formula, case, theory, remark, result
surface step H₂* → 2 H* over Al-terminated Al₃Ta(110) carrying 6.5 I per nm², 1.4 nm² cell, rev-vdW-DF2, "this method missed its lab check on clean surfaces' barriers; the layer has a lower arrangement that the search missed; the layer rearranges into a higher form than its reference, and a lower one may exist; the saddle is mainly another motion than the bond's breaking", "ETS − EIS, with the adsorbed reactant as initial state 0.82 eV; transition-state energy referenced to the vapor-phase reactant 0.76 eV"
surface reaction RuCl₂(CO)₃* → RuCl(CO)₃* + Cl* on aluminum-terminated RuAl(100) precovered with 3.7 C₂H₅/nm², 1.07 nm² cell, optB88-vdW//rev-vdW-DF2, "the same calculation in rev-vdW-DF2 missed its lab check on clean surfaces' barriers; the layer rearranges into a higher form than its reference, and a lower one may exist", "ETS − EIS, with the adsorbed reactant as initial state 0.60 eV; transition-state energy referenced to the vapor-phase reactant -3.13 eV"
the reaction SiH3N(CH3)2* → SiH2N(CH3)2* + H* on Si-terminated PtSi(011) (axes b < a < c) precovered with 3.8 CH2CHCH2 per nm², 1.58 nm² cell, RPBE//rev-vdW-DF2, "the reactant is unbound in this method, so this means little", "ETS − EIS, with the adsorbed reactant as initial state 1.34 eV"
the reaction NbBr5* → NbBr4* + Br* on Si-terminated NbSi2(10-12) precovered with 6.5 CH3 per nm², 1.53 nm² cell, optB88-vdW//rev-vdW-DF2, "the same calculation in rev-vdW-DF2 missed its lab check on clean surfaces' barriers; the surface itself rearranges; includes a transfer of charge that depends on the cell, and is probably overstated; it may split as it lands; the barrier may be far too high, as the path may not begin at the reactant's lowest pose; the layer rearranges into a higher form than its reference, and a lower one may exist; may include a further rebuilding of the surface; only an estimate, as no saddle converged", "ETS − EIS, with the adsorbed reactant as initial state 1.17 eV"
the reaction NH2* → NH* + H* on Sc/Si-terminated ScSi(010) (axes c < a < b), -, RPBE//rev-vdW-DF2, -, "ETS − EIS, with the adsorbed reactant as initial state 2.02 eV"
reaction Mo((CH₃)₃CN)2(N(CH₃)₂)2* → Mo((CH₃)₃CN)2(CH₃NCH₂)(N(CH₃)₂)* + H* on Mo(110) precovered with 14.3 Si per nm², 1.75 nm² cell, r²SCAN+rVV10//rev-vdW-DF2, the same calculation in rev-vdW-DF2 missed its lab check on clean surfaces' barriers; an adsorbed state may be short-lived, "ETS − EIS, with the adsorbed reactant as initial state 1.79 eV"
CH₃CH₂OH* decomposition to CH₃CH₂O* and H* on the (111) face of iridium carrying 3.1 acetylacetonate groups per square nanometer, "1.61 nm² cell, acac: acetylacetonate", RPBE//rev-vdW-DF2, "the layer has a lower arrangement that the search missed; the layer rearranges into a lower form than its reference; the search may have missed a lower arrangement of the layer; the reactant is unbound in this method, so this means little", "ETS − EIS, with the adsorbed reactant as initial state 0.83 eV"
reaction Al(CH3CH(CH2)CH3)(hfac)* → Al(CH3CH(CH2)CH3)* + hfac* on Al/Cu-terminated η2-CuAl(001) (axes b < c < a), hfac: hexafluoroacetylacetonate, r²SCAN+rVV10//rev-vdW-DF2, "the same calculation in rev-vdW-DF2 missed its lab check; a lower path, on which other bonds change too, may exist; further bonds break past the saddle", "ETS − EIS, with the adsorbed reactant as initial state 2.10 eV"
decomposition CH₃OH* → CH₃* + OH* at 1.8 PhEt nm⁻² precoverage on Ru(101̄5), "1.69 nm² cell, PhEt: ethylbenzene", rev-vdW-DF2, "this method missed its lab check on clean surfaces' barriers; only an estimate, as no saddle converged", "ETS − EIS, with the adsorbed reactant as initial state 1.52 eV; reverse activation energy relative to the separately adsorbed products 2.87 eV; transition-state energy referenced to the vapor-phase reactant 0.87 eV"
reaction Rh(cod)(Cp)* → Rh(cyclo[CH2CH2CHCHCH2CHCHCH])(Cp)* + H* on Rh(211) precovered with 7.9 NH per nm², "1.78 nm² cell, cod: 1,5-cyclooctadiene", rev-vdW-DF2, this method missed its lab check on clean surfaces' barriers, "ETS − EIS, with the adsorbed reactant as initial state 1.24 eV"
reaction Si2Cl6* → 2 SiCl3* on Si-terminated tetragonal MoSi2(112) precovered with 1.8 C6H6 per nm², 1.65 nm² cell, RPBE//rev-vdW-DF2, "only an estimate, as no saddle converged; further bonds break past the saddle; the reactant is unbound in this method, so this means little", "ETS − EIS, with the adsorbed reactant as initial state 2.15 eV"
Ti(CH₃)Cl₃* → TiCl₃* + CH₃* on C54-TiSi₂(111) (Si-terminated) with 3.7 N(CH₃)₂/nm² preadsorbed, 1.36 nm² cell, RPBE//rev-vdW-DF2, "the barrier may be far too high, as the path may not begin at the reactant's lowest pose", "ETS − EIS, with the adsorbed reactant as initial state 1.03 eV"
reaction Hf(N(CH3)2)4* → Hf(CH3NCH2)(N(CH3)2)3* + H* on Si-terminated HfSi(210) (axes b < c < a), -, rev-vdW-DF2, this method missed its lab check, "ETS − EIS, with the adsorbed reactant as initial state 0.86 eV; transition-state energy referenced to the vapor-phase reactant -1.94 eV"
reaction Ni(iPr-dad)2* → Ni(iPr-dad)* + iPr-dad* on Ni/Si-terminated NiSi(010) (axes b < a < c), "iPr-dad: 1,4-diisopropyl-1,4-diazabutadiene", RPBE//rev-vdW-DF2, "the surface itself rearranges; the barrier may be far too high, as the path may not begin at the reactant's lowest pose; may include a sideways shift of the top layer, which this method favours; the saddle is mainly another motion than the bond's breaking", "ETS − EIS, with the adsorbed reactant as initial state 0.66 eV"
"surface Al(C₂H₅)₃ splitting into Al(C₂H₅)₂ and C₂H₅, all adsorbed, on Al/Sc-terminated Al₃Sc(111) precovered with 5.2 C₂H₅ per nm²", 1.16 nm² cell, RPBE//rev-vdW-DF2, "the layer rearranges into a higher form than its reference, and a lower one may exist; the reactant is unbound in this method, so this means little", "ETS − EIS, with the adsorbed reactant as initial state 3.58 eV"
reaction Co(acac)2* → Co(CH3C(O)CHC(CH2)O)(acac)* + H* on Si-terminated CoSi2(111) precovered with 4.7 I per nm², "1.49 nm² cell, acac: acetylacetonate", optB88-vdW//rev-vdW-DF2, "the same calculation in rev-vdW-DF2 missed its lab check on clean surfaces' barriers; the layer rearranges into a higher form than its reference, and a lower one may exist", "ETS − EIS, with the adsorbed reactant as initial state 0.76 eV; transition-state energy referenced to the vapor-phase reactant -0.42 eV"
the reaction Zr(CH3O)(MeCp)2* → Zr(MeCp)2* + CH3O* on Al-terminated D023-ZrAl3(110), -, optB88-vdW//rev-vdW-DF2, "the same calculation in rev-vdW-DF2 missed its lab check; the barrier may be far too high, as the path may not begin at the reactant's lowest pose", "ETS − EIS, with the adsorbed reactant as initial state 1.35 eV"
surface step Ni(CH₂CHCH₂)₂(ads) → Ni(CH₂CHCH₂)(ads) + CH₂CHCH₂(ads) on Al/Ni-terminated NiAl(110) with a preadsorbed H coverage of 10.7 nm⁻², 0.94 nm² cell, rev-vdW-DF2, "this method missed its lab check on clean surfaces' barriers; the layer rearranges into a higher form than its reference, and a lower one may exist", "ETS − EIS, with the adsorbed reactant as initial state 0.05 eV; transition-state energy referenced to the vapor-phase reactant -0.74 eV; TS energy shift, covered minus clean surface, gas-referenced 0.10 eV"
the reaction cyclo[CH2CH2CH2CHCH]* → cyclo[CH2CH2CHCHCH]* + H* on Al-terminated Ni2Al3(10-11), -, rev-vdW-DF2, this method missed its lab check, "ETS − EIS, with the adsorbed reactant as initial state 0.98 eV; transition-state energy referenced to the vapor-phase reactant -0.66 eV"
reaction Cu(acac)2* → Cu(CH3C(O)CHC(CH2)O)(acac)* + H* on Al-terminated θ-CuAl2(001) precovered with 16.4 H per nm², "1.83 nm² cell, acac: acetylacetonate", optB88-vdW//rev-vdW-DF2, "the same calculation in rev-vdW-DF2 missed its lab check on clean surfaces' barriers; the surface itself rearranges; the layer rearranges into a higher form than its reference, and a lower one may exist; the barrier may be too high, as the path starts above the reactants' lowest state; may include a further rebuilding of the surface", "ETS − EIS, with the adsorbed reactant as initial state 1.76 eV"
"dissociation of adsorbed SiCl₃ into adsorbed SiCl₂ and adsorbed Cl on Ni-terminated δ-Ni₂Si(100), axes ordered b < a < c, at a SiCl precoverage of 5.7 nm⁻²", 1.05 nm² cell, RPBE//rev-vdW-DF2, "the layer rearranges into a higher form than its reference, and a lower one may exist", "ETS − EIS, with the adsorbed reactant as initial state 0.13 eV; reverse activation energy relative to the separately adsorbed products 0.94 eV; TS energy shift, covered minus clean surface, gas-referenced 1.59 eV"
CO₂* → CO* + O* on Al/Co-terminated CoAl(110) with 6.6 CO/nm² preadsorbed, 0.91 nm² cell, rev-vdW-DF2, "this method missed its lab check on clean surfaces' barriers; the layer rearranges into a higher form than its reference, and a lower one may exist", "ETS − EIS, with the adsorbed reactant as initial state 0.31 eV; reverse activation energy relative to the separately adsorbed products 1.66 eV; TS energy shift, covered minus clean surface, gas-referenced 0.32 eV"
SiHCl₃* dissociating to SiHCl₂* + Cl* on Co/Si-terminated CoSi(100) at 0.6 iPr-dad/nm², "1.56 nm² cell, iPr-dad: 1,4-diisopropyl-1,4-diazabutadiene", rev-vdW-DF2, this method missed its lab check on clean surfaces' barriers, "ETS − EIS, with the adsorbed reactant as initial state 0.47 eV; reverse activation energy relative to the separately adsorbed products 0.82 eV; transition-state energy referenced to the vapor-phase reactant -1.35 eV"
the reaction CHCHC* → CHC* + CH* on Ru/Si-terminated CsCl-type RuSi(110) precovered with 14.4 Si per nm², 0.97 nm² cell, r²SCAN+rVV10//rev-vdW-DF2, "the same calculation in rev-vdW-DF2 missed its lab check on clean surfaces' barriers; the barrier may be far too high, as the path may not begin at the reactant's lowest pose; the surface itself rearranges", "ETS − EIS, with the adsorbed reactant as initial state 2.20 eV; TS energy shift, covered minus clean surface, gas-referenced 0.33 eV"